Formula & Case & Theory & Remark & Site-averaged O K-edge NEXAFS centroid for the 4 atoms with a first coordination shell of 2 In and 1 Zn (528–548 eV window, 1 eV broadening, calibrated to the experimental peak position of ZnO) [eV] & Normalized first moment of the O K-edge absorption spectrum over 528–548 eV (1 eV broadening, calibrated to the measured ZnO peak, 7-site average for O bound to 3 In) [eV] & Site-averaged O K-edge NEXAFS centroid for the 8 atoms with a first coordination shell of 3 In and 1 Zn (528–548 eV window, 1 eV broadening, calibrated to the experimental peak position of ZnO) [eV] & Normalized first moment of the O K-edge absorption spectrum over 528–548 eV (1 eV broadening, calibrated to the measured ZnO peak, 13-site average for O bound to 4 In) [eV] & Mean shift of the O K-edge absorption onset relative to the same atom in the defect-free structure (34 sites) [eV] & Shift of the O K-edge absorption threshold with respect to the same atom in the absence of the defect, minimum across 34 sites [eV] \\
\hline
amorphous InZnO_x (In/Zn = 5/1) & O atom (of those within 4 Å) whose 1s level changes most at an O vacancy (charge +2) & r2SCAN with half a core hole & such values missed their lab check; a learned potential made the glass; some sites aren't minima in HSE06; some sites include a lasting rearrangement of the glass & 538.58 & 538.16 & 538.20 & 538.15 & -0.26 & -1.14 \\